Calculated properties

| Crystal | Space group | Case | Theory | Remark | Result |
|---|---|---|---|---|---|
| the first transition state in the aqueous cleavage of the Si-O bond of Si(OH)3-OZr(OH)3 (a cluster model of a silicate of Zr) by H3PO4 | - | 3 further explicit waters, etchant at 1 mol/L, associative path; at this point: Si-O forms | B3LYP-D4/C-PCM | - | Si-O distance (bond to the leaving group) 1.680 Å; magnitude of the imaginary frequency 133 cm-1; Si-O distance (forming bond) 2.186 Å; angle between the forming bond and the bond to the leaving group 84 degrees |
| InGaZnO4 | P2/m | Si on Ga's site next to interstitial O, Ga and Zn ordered in rows, charge 0, spin 1/2, about C1 symmetry, nucleus: Si with 5 O at 1.70 to 1.74 Å, part of the defect, 1.7 Å from the atom with the most spin | PBEsol on HSE06 geometries | this charge is never the stable one; the isotropic part lacks core polarization | isotropic ²⁹Si hyperfine coupling a 25.6 MHz; axial ²⁹Si hyperfine coupling b (A∥ = a + 2b) 0.85 MHz |
| MgO(100)-supported Co_4 cluster (bare support) | - | lowest-energy structure found, unreacted with the surface | r2SCAN+rVV10 | this method missed its lab check; the reference is hcp Co, though this method puts fcc lower | energy per atom relative to the bulk metal 2.26 eV |
| a 6-atom Al cluster on bare InP(110) | - | lowest form found, unreacted with the surface | rev-vdW-DF2 | the same calculation in r2SCAN+rVV10 missed its lab check; may include a change of the surface itself; rests on an intact structure that is metastable against reacting with the surface; the flat form isn't level | binding energy per atom against isolated adatoms (positive if bound) 0.44 eV; energy to detach one atom as an isolated adatom 0.57 eV; energy per atom relative to the bulk metal 0.46 eV; binding energy per atom against free atoms (positive if bound) 2.88 eV; energy to split into adsorbed clusters of 4 and 2 atoms 0.88 eV; energy to split into adsorbed clusters of 3 and 3 atoms 0.77 eV |
| antipolar orthorhombic HfO2 (Pbca) with 6.25% of the cations replaced by V and 3.12% of the anions by N | - | unstressed, disorder represented by a single Hf30V2O62N2 quasirandom cell | r2SCAN+rVV10 | not checked against measurements | shortest edge of the pseudocubic cell 4.973 Å; middle edge of the pseudocubic cell 5.037 Å; longest edge of the pseudocubic cell 5.204 Å |
| the gas-phase protolysis TaF5 + HCOOH → Ta(HCOO)F4 + HF | - | - | transition-state theory with Eckart tunneling on PW6B95-D3(BJ)//ωB97X-D3(BJ) | the same calculation in ωB97M-V missed its lab check on rates; overstated, as the saddle lies below the reactants | log10 of the rate constant in cm³ molecule⁻¹ s⁻¹ (100 °C, high-pressure limit) -14.2; log10 of the rate constant in cm³ molecule⁻¹ s⁻¹ (200 °C, high-pressure limit) -14.3; log10 of the rate constant in cm³ molecule⁻¹ s⁻¹ (300 °C, high-pressure limit) -14.3; log10 of the rate constant in cm³ molecule⁻¹ s⁻¹ (400 °C, high-pressure limit) -14.3 |
| host Al-O bond close to the interface of an amorphous Al2O3 film on amorphous InGaZn4O7 | - | 1.3 Å into the amorphous Al2O3 from interface 2, total charge 0, reaction: among the atoms of Al-O + HF, a step that breaks Ga-O, In-O, Zn-F, Zn-O, O-Al, O-H, Al-O and Al-O and forms In-O, Zn-O, O-Al, O-H, O-Al, Al-O, Al-F and Al-F | HISS | one path at one site in one model; not checked against measurements | reaction energy (final less initial state) 0.57 eV |
| (22-45) symmetric tilt boundary about the [1-100] axis in hexagonal close-packed Hf | - | - | PBEsol | the same calculation in r2SCAN missed its lab check; may depend on the cell's size; the boundary is a wide layer | grain boundary energy 0.867 J/m² |
| CO2 adsorbed on Rh(111) with an O precoverage of 6.0 nm⁻² | - | periodic surface cell of 1.01 square nanometres | optB88-vdW//rev-vdW-DF2 | the same calculation in rev-vdW-DF2 missed its lab check on clean surfaces | adsorption energy (negative if bound) -0.35 eV; change in adsorption energy from the clean surface (positive if weaker) -0.12 eV |
| asymmetric 43.2° grain boundary (5 -8 4)/(-10 -2 1) (Σ35) in L12 Zr3Al | - | - | r2SCAN + Landauer transport | this method missed its lab check on pure metals' clean boundaries | specific resistance 3.00 fΩ m²; mean electron reflection probability (incident from the (5 -8 4) grain) 60.0 %; mean electron reflection probability (incident from the (-10 -2 1) grain) 61.0 %; Landauer conductance per area 0.2017 ×10¹⁵ S/m² |
| initially bare Cu(111), after adding 9.1 Cl per nm² | - | one impact of a neutral 50 eV Ar atom, incident along the normal, aimed at a point 0.1 Å from the middle of the widest gap between the top atoms, on a line that passes 0.09 Å from Cu 0.5 Å below the top and 1.39 Å from Cu 2.5 Å below the top, slab at 0 K, depths below the host's highest atom, negative above it | r2SCAN molecular dynamics | the pseudopotentials make the closest collision's repulsion too high; one trajectory, not a mean | distance from the projectile to its nearest atom (at 31.4 fs) 2.56 Å; distance from the projectile to its nearest atom (at 45.6 fs) 2.89 Å; distance from the projectile to its nearest atom (at 59.4 fs) 2.95 Å; distance from the projectile to its nearest atom (at 72.6 fs) 3.15 Å; distance from the projectile to its nearest atom (at 85.7 fs) 3.48 Å; distance from the projectile to its nearest atom (at 98.6 fs) 3.88 Å |
| Al2La | Fd-3m | 0.2 at.% excess La | RPBE + dilute-defect thermodynamics | the same calculation in r2SCAN missed its lab check on diffusion in compounds; a lower path may exist | effective activation energy at 300 °C of diffusion by the La interstitial, formation plus migration 4.41 eV |
| a 6-atom Pd cluster on bare θ-TaN(0001), ending in Ta | - | lowest flat-lying form | PBEsol | - | shortest Pd-Pd distance within the cluster 2.86 Å; shortest distance to a surface Ta atom 2.58 Å; net Bader charge on the cluster -3.59 e; net Hirshfeld spin moment on the cluster 0.0 μB; adhesion energy against the free cluster frozen in this shape (positive if bound) 23.89 eV |
| cyclo[CCHCH(O)CH2CH2CH] surface species on tungsten (110) | - | - | rev-vdW-DF2 | - | net Bader charge on the adsorbate -1.75 e; work function change on adsorption (one adsorbate per 1.14 nm²) -0.75 eV; highest harmonic wavenumber of the adsorbate 3008 cm-1 |
| monoclinic HfO2 | P21/c | tellurium incorporated on the oxygen sublattice, O site with Hf coordination number 3 and average bond distance 2.08 Å, supercell moment 0 μB for charge +2, 1 μB for charge +1 | HISS | it has rearranged away from the named sites; one charge is never the lowest (negative U); such values missed their lab check | relaxation energy (charge +2, from the geometry of charge +1) 1.83 eV; Huang Rhys factor (charge +2, from the geometry of charge +1) 72; effective phonon energy (charge +2, along the +2/+1 configuration coordinate) 23 meV; relaxation energy (charge +1, from the geometry of charge +2) 1.92 eV; Huang Rhys factor (charge +1, from the geometry of charge +2) 90; effective phonon energy (charge +1, along the +2/+1 configuration coordinate) 19 meV |
| the reaction SiCl3N(CH3)2* → N(CH3)2* + SiCl3* on Ru/Si-terminated CsCl-type RuSi(110) | - | - | r2SCAN+rVV10//rev-vdW-DF2 | not checked against measurements | reaction energy (each species adsorbed separately) -0.45 eV |